First-principles data

a-SiO₂ (normal density, bond-switching model), one triplet O2 molecule, static structure, most stable location in one simulation box, center-to-nearest-atom distance in undisturbed glass: 3.07 Å, shortest O···O contact: 2.97 Å / r²SCAN+rVV10 (remark: the glass is a bond-switching model; the search can miss sites where the gas takes an electron or reacts) / net Bader charge on the molecule -0.01 e / guest-to-free-molecule spin moment ratio 0.99 / molecular bond length 1.225 Å / maximum host-atom displacement 0.04 Å / glass deformation energy E_def 0.00 eV